DFT results

transition-state theory on optB88-vdW//r2SCAN+rVV10 (no better than guessing on published processes) predicts that the initial uptake of bis(cyclopentadienyl)ruthenium with no inhibitor on bare Ru(0001) versus α-cristobalite SiO2(101) with 4.9 Si-H per nm² (precursor at 10 Pa) (remark: r2SCAN+rVV10 missed its lab check on sticking probabilities; first steps on ideal surfaces, not a film's selectivity; this approach missed its lab check on selectivity; uptake on Ru(0001) may be too high) has a log10 of the uptake rate on Ru(0001) over that on H-terminated cristobalite (150 °C) of 25.7, a log10 of the uptake rate on Ru(0001) over that on H-terminated cristobalite (250 °C) of 20.6 and a log10 of the uptake rate on Ru(0001) over that on H-terminated cristobalite (350 °C) of 17.2.